First-principles data

crystal  space group  system  method  remark  surface energy [J/m²]
hexagonal Mn3Ta2Si(10-10)  P63/mmc  12.5-Å-thick slab  PET-OMat-S (machine-learned potential)  -  2.84
trigonal AlPd6La2(10-10)  P-3m1  19.8-Å-thick slab  HSE12s  doubtful: it includes the strain energy of another functional's geometry  1.25
rhombohedral ZnV2N(11-20)  R-3m  8.6-Å-thick slab  DFT-LDA  doubtful: it includes the strain energy of another functional's geometry  2.66
Mg3Ir2RhIn3  P-62m  (10-10) surface, 19.9 Å film  DFT-LDA  doubtful: it includes the strain energy of another functional's geometry  1.51
Sc2IrCo  Fm-3m  (110) surface, 4.4 Å film  HISS  doubtful: it includes the strain energy of another functional's geometry  1.88
triclinic Nb2Cu3O8(010)  P-1  14.4-Å-thick slab  HSE06 hybrid DFT  not the ground state; doubtful: it includes the strain energy of another functional's geometry  2.49
trigonal PrLi3Sb2(10-10)  P-3m1  7.9-Å-thick slab  SevenNet-l3i5 (machine-learned potential)  -  0.82
orthorhombic CdCu2SiS2Te2(110)  Fmm2  11.5-Å-thick slab  PET-OMat-S (machine-learned potential)  -  0.29
tetragonal Ag3Te2(001)  P-421m  20.5-Å-thick slab  PET-OMAD-S (machine-learned potential)  -  0.27
TiTaMo4  Cmmm  (100) surface, 4.4 Å film  r2SCAN+SOC  doubtful: it includes the strain energy of another functional's geometry  2.89
Mg3Ir2Cu  Cmmm  (100) surface, 4.3 Å film  PET-MAD-S 1.6 (machine-learned potential)  -  1.43
tetragonal WTa2O6(001)  P42/mnm  16.9-Å-thick slab  DFT (PBEsol)  -  2.06
YRh2B2C  I4/mmm  (100) surface, 9.4 Å film  DFT (PBEsol)  -  2.15
trigonal IrNaRb2Cl6(11-20)  P-3m1  14.0-Å-thick slab  HSE06 hybrid DFT  -  0.14
monoclinic AlAg2La8(010)  C2/m  7.7-Å-thick slab  HISS  doubtful: it includes the strain energy of another functional's geometry  0.83
monoclinic GaTi3C(110)  C2/m  5.9-Å-thick slab  DFT (PBEsol)  -  2.57